With DFT-r2SCAN, we obtain for Zn2Eu (Imma, #74) a Bader volume averaged over Eu sites of 21.3 Å3 and a Bader volume averaged over Zn sites of 21.7 Å3.
Calculations on MnZn4Se5 (I-4, #82) with r2SCAN+rVV10 yield a Bader volume averaged over Zn sites of 14.5 Å3, a Bader volume averaged over Mn sites of 15.2 Å3 and a Bader volume averaged over Se sites of 31.2 Å3.
Calculations on EuAcS2 (P4/mmm) with r2SCAN+rVV10 yield a Bader volume averaged over Eu sites of 20.8 Å3, a Bader volume averaged over Ac sites of 25.5 Å3 and a Bader volume averaged over S sites of 30.3 Å3.
With DFT-r2SCAN, we obtain for Y3Pd12Ag (P4/mmm) a Bader volume averaged over Y sites of 13.1 Å3, a Bader volume averaged over Pd sites of 17.8 Å3 and a Bader volume averaged over Ag sites of 15.4 Å3.
With DFT-r2SCAN, we obtain for Mo14WV (Cmmm, #65) a Bader volume averaged over V sites of 10.7 Å3, a Bader volume averaged over W sites of 17.1 Å3 and a Bader volume averaged over Mo sites of 15.7 Å3.
Calculations on Pt6RhMg5 (Immm, #71) with DFT-r2SCAN yield a Bader volume averaged over Mg sites of 5.1 Å3, a Bader volume averaged over Rh sites of 16.7 Å3 and a Bader volume averaged over Pt sites of 23.5 Å3.
With DFT-r2SCAN, we obtain for Ca2LuRuO6 (P21/c) a Bader volume averaged over Ca sites of 11.7 Å3, a Bader volume averaged over Lu sites of 11.4 Å3, a Bader volume averaged over Ru sites of 9.7 Å3 and a Bader volume averaged over O sites of 13.3 Å3.
Calculations on C7H7ClN2 (Cc, #9) with r2SCAN+rVV10 yield a Bader volume averaged over C sites of 10.3 Å3, a Bader volume averaged over H sites of 4.6 Å3, a Bader volume averaged over N sites of 17.0 Å3 and a Bader volume averaged over Cl sites of 32.0 Å3.